## La2Pd3Sn5 [Ibam]
r2SCAN results
E_form: -0.8 eV per atom

## Mn5Al8 [I-43m]
r2SCAN results
E_form: -0.3 eV per atom
observed: Mn5Al8 (R3m): formation enthalpy = -40.8 kcal/mol (298 K)

## TaCo3Zn2 [Cmmm]
r2SCAN results
E_form: -0.1 eV per atom

## Y4MgAuZn2 [R-3m]
r2SCAN results
E_form: -0.5 eV per atom

## BeSb2O6 [P42/mnm]
r2SCAN results
E_form: -1.7 eV per atom

## UCoGa [P-62m]
r2SCAN results
E_form: -0.3 eV per atom

## MgCdPdF6 [P-31c]
r2SCAN results
E_form: -2.5 eV per atom

## FeCoIr3 [R3m]
r2SCAN results
E_form: 0.0 eV per atom

## Cs5Br4Cl [Immm]
r2SCAN+rVV10 results
E_form: -2.1 eV per atom

## La2CoPdO6 [P21/c]
r2SCAN+U results
E_form: -2.4 eV per atom

## LaY2P3 [P-3m1]
r2SCAN results
E_form: -1.8 eV per atom

## CsTlSnCl6 [P312]
r2SCAN+rVV10 results
E_form: -1.5 eV per atom